Si:Se (Fd-3m, [Se] = 7.7×10²⁰ cm⁻³, 1.56% of Si sites), periodically doped with neutral impurities, r2SCAN cell parameters from before doping, excluding SOC by DFT-r2SCAN (remark: not checked against measurements; its carriers are neither clearly free nor bound; the conduction band edge is ill-defined) -> doping-induced energy shift of the bottom level of the split CB edge manifold -0.233 eV, spectral weight of the lowest CBM-derived level 57 %, ΔE of the second-lowest split CBM level (doped minus undoped) 0.030 eV, spectral weight of the second-lowest level of the split conduction band edge 21 %, change in energy on doping of the third-lowest component of the split conduction band edge 0.292 eV, spectral weight of the third-lowest level into which the conduction band edge splits 19 %
cubic ZnS (F-43m) with Ga on 3.12% of the Zn sites (8.0×10²⁰ cm⁻³), periodic array of neutral dopants, at the undoped r2SCAN lattice, no spin-orbit coupling by TASK on r2SCAN geometries (remark: not checked against measurements; the conduction band edge is ill-defined) -> change in energy on doping of the lowest minority-spin level arising from the splitting of the conduction band edge -0.321 eV, spectral weight, lowest split CBM level (minority spin) 53 %, ΔE on doping, 2nd-lowest split CBM level (minority spin) 0.227 eV, minority-spin spectral weight of the second-lowest level of the split conduction band edge 45 %
AlAs:Te (F-43m, N_Te = 6.8×10²⁰ cm⁻³, 3.12% of As sites), periodically doped with neutral impurities, r2SCAN cell parameters from before doping, excluding SOC by HSE06 on r2SCAN geometries (remark: not checked against measurements) -> doping-induced energy shift of the bottom level of the split CB edge manifold -0.194 eV, spectral weight of the lowest CBM-derived level 33 %, ΔE of the second-lowest split CBM level (doped minus undoped) -0.010 eV, spectral weight of the second-lowest level of the split conduction band edge 67 %
Ge (Fd-3m) with O on 0.781% of the Ge sites (3.4×10²⁰ cm⁻³), periodic array of neutral dopants, at the undoped r2SCAN lattice, site symmetry mm2, no spin-orbit coupling, conduction band edge taken at L by LAK on r2SCAN geometries (remark: not checked against measurements; another form is close in energy, and other methods may prefer it; its carriers are neither clearly free nor bound) -> doping-induced energy shift of the bottom level of the split CB edge manifold -0.108 eV, spectral weight of the lowest CBM-derived level 18 %, ΔE of the second-lowest split CBM level (doped minus undoped) 0.033 eV, spectral weight of the second-lowest level of the split conduction band edge 36 %, change in energy on doping of the third-lowest component of the split conduction band edge 0.076 eV, spectral weight of the third-lowest level into which the conduction band edge splits 36 %
MgZnO2 (Pmc21) with Ge on 12.5% of the Zn sites (2.6×10²¹ cm⁻³), ordered alloy, periodic array of neutral dopants, at the undoped r2SCAN lattice, site symmetry m, no spin-orbit coupling by TASK on r2SCAN geometries (remark: not checked against measurements; the host is distorted throughout the cell; another form is close in energy, and other methods may prefer it; the conduction band edge is ill-defined) -> doping-induced energy shift of the bottom level of the split CB edge manifold -2.532 eV, spectral weight of the lowest CBM-derived level 28 %, ΔE of the second-lowest split CBM level (doped minus undoped) 0.778 eV, spectral weight of the second-lowest level of the split conduction band edge 64 %
4H-SiC (space group P6₃mc) with 1.56% of the Si atoms replaced by Zn (7.6×10²⁰ cm⁻³), ordered array of neutral impurities on hexagonal (h) sites, 4 nearest-neighbor C, pure host's r2SCAN lattice, local symmetry 3m, spin-orbit coupling neglected by DFT-r2SCAN (remark: not checked against measurements; another form is close in energy, and other methods may prefer it) -> change in energy on doping of the lowest minority-spin level arising from the splitting of the conduction band edge 0.061 eV, spectral weight, lowest split CBM level (minority spin) 88 %, ΔE on doping, 2nd-lowest split CBM level (minority spin) 0.247 eV, minority-spin spectral weight of the second-lowest level of the split conduction band edge 10 %
Si-doped AlN (P63mc, 2.78% of Al sites substituted, 1.3×10²¹ cm⁻³), periodic array of neutral dopants, undoped r2SCAN lattice, site symmetry m, no SOC by DFT-r2SCAN (remark: not checked against measurements; another form is close in energy, and other methods may prefer it; the conduction band edge is ill-defined) -> doping-induced shift of the lowest sublevel of the split conduction band edge (majority spin) -0.853 eV, spectral weight of the lowest-energy component of the split conduction band edge E<sub>c</sub> for majority-spin electrons 23 %, energy shift upon doping of the second-lowest majority-spin level of the split conduction band minimum 0.053 eV, spectral weight of the second-lowest level into which the conduction band edge splits, majority spin 73 %
P6_3mc InN with a substitutional C_In concentration of 4.5×10²⁰ cm⁻³ (1.39% of In sites), periodic array of neutral dopants, undoped r2SCAN lattice, site symmetry m, no SOC by TASK on r2SCAN geometries (remark: not checked against measurements) -> doping-induced energy shift of the bottom level of the split CB edge manifold -0.266 eV, spectral weight of the lowest CBM-derived level 10 %, ΔE of the second-lowest split CBM level (doped minus undoped) -0.041 eV, spectral weight of the second-lowest level of the split conduction band edge 86 %